Calculated properties

crystal, case, functional, remark, a_iso(⁶⁷Zn) [MHz], smallest-magnitude ⁶⁷Zn A-tensor principal component [MHz], ⁶⁷Zn HFC tensor principal value of intermediate magnitude [MHz], zinc-67 principal hyperfine parameter A of largest magnitude [MHz]
amorphous In-Ga-Zn oxide (In:Ga:Zn = 1:1:4), "Zn atom (neighbours O at 1.88, 1.92, 1.97 and 2.10 Å; nearest metal Zn at 2.70 Å; 6.42 Å from the defect) at an O vacancy holding one H (charge 0; as H on metal; the missing O was bonded to 1 In and 2 Zn; nearest metals Zn at 1.6 Å, In at 2.1 Å, In at 2.5 Å, Ga at 3.0 Å and Zn at 3.0 Å)", HSE06 on r2SCAN geometries, not checked against measurements; a learned potential made the glass; the isotropic part lacks core polarization; this form is never the stable one in HSE06, 6.2, 5.5, 5.7, 7.2
amorphous Ga-Zn oxide (Ga:Zn = 1:5), "Zn atom (neighbours O at 1.98, 1.99, 2.03 and 2.04 Å; nearest metal Zn at 2.84 Å; 3.05 Å from the defect) at an O vacancy with one H 3.4 Å away (charge 0; as H on metal; the missing O was bonded to 1 Ga and 3 Zn; the metals nearest to the vacant site are Ga at 1.6 Å, Zn at 1.9 Å, Zn at 2.4 Å, Zn at 2.5 Å and Zn at 3.3 Å)", DFT (r2SCAN), not checked against measurements; a learned potential made the glass; the structure isn't a minimum in HSE06; the isotropic part lacks core polarization; this form is never the stable one in HSE06, 8.0, 7.2, 7.5, 9.1
a-In–Ga–Zn–O with cation ratio In:Ga:Zn = 1:1:2, "Zn atom (neighbours O at 1.88, 1.93 and 2.10 Å; H at 1.80 Å; nearest metal In at 2.75 Å; 1.8 Å from the defect) at an O vacancy holding one H (charge 0; as H on metal; the missing O was bonded to 3 In and 1 Zn; nearest metals Zn at 1.9 Å, In at 2.0 Å, In at 2.3 Å, In at 2.6 Å and Zn at 3.7 Å)", HSE06 on r2SCAN geometries, not checked against measurements; a learned potential made the glass; it may ionize in a larger cell; the isotropic part lacks core polarization; this form is never the stable one in HSE06, 43.7, 38.8, 42.9, 49.5
amorphous ternary oxide containing indium and zinc in a mole ratio of 1 to 3, "Zn atom (neighbours O at 1.96, 1.97 and 2.10 Å; nearest metal In at 2.96 Å; 5.23 Å from the defect) at an O vacancy holding one H (charge 0; as H on metal; the missing O was bonded to 2 In and 2 Zn; nearest metals In at 2.0 Å, Zn at 2.1 Å, Zn at 2.3 Å, In at 2.6 Å and Zn at 2.7 Å)", DFT (r2SCAN), not checked against measurements; a learned potential made the glass; it may ionize in a larger cell; the isotropic part lacks core polarization; this form is never the stable one in HSE06, 221, 213, 216, 234
amorphous ternary oxide containing gallium and zinc in a mole ratio of 2 to 1, "Zn atom (neighbours O at 1.93, 1.96, 2.00 and 2.02 Å; nearest metal Ga at 3.18 Å; 4.7 Å from the defect) at an O vacancy holding one H (charge 0; as H on metal; the missing O was bonded to 2 Ga and 1 Zn; nearest metals Zn at 1.7 Å, Ga at 2.1 Å, Ga at 2.5 Å, Ga at 3.0 Å and Ga at 3.2 Å)", LAK on r2SCAN geometries, not checked against measurements; a learned potential made the glass; it may ionize in a larger cell; the isotropic part lacks core polarization; this form is never the stable one in HSE06, 11.6, 11.1, 11.2, 12.4
amorphous ternary oxide containing indium and zinc in a mole ratio of 2 to 1, "Zn atom (neighbours O at 1.94, 2.02, 2.06 and 2.10 Å; nearest metal Zn at 2.93 Å; 4.0 Å from the defect) at an O vacancy holding one H (charge 0; as H on metal; the missing O was bonded to 2 In and 2 Zn; nearest metals Zn at 1.8 Å, Zn at 2.1 Å, In at 2.5 Å, In at 2.8 Å and In at 3.1 Å)", LAK on r2SCAN geometries, not checked against measurements; a learned potential made the glass; it may ionize in a larger cell; the isotropic part lacks core polarization; this form is never the stable one in HSE06, 21.1, 16.0, 17.7, 29.5